First-principles data

HSE06 hybrid DFT run on CuGa₀.₁₂₅Al₀.₈₇₅S₂ (space group #122), randomly mixed alloy finished: theoretical band gap including spin-orbit coupling = 2.95 eV, theoretical band-gap bowing = 0.66 eV
HSE06 hybrid DFT run on Zn₀.₃₅Mg₀.₆₅WO₄ (space group #13), randomly mixed alloy finished: theoretical band gap including spin-orbit coupling = 4.67 eV, theoretical E_g^dir = 4.74 eV, theoretical band-gap bowing = 0.20 eV
r²SCAN+rVV10 run on Sn₄SbSe₇ (space group #8) finished: theoretical band gap including spin-orbit coupling = 0.00 eV
HSE06 hybrid DFT run on Cu2ZnSn0.375Ge0.625S4 (space group I-4), random alloy finished: theoretical band gap including spin-orbit coupling = 1.63 eV, theoretical band-gap bowing = 0.19 eV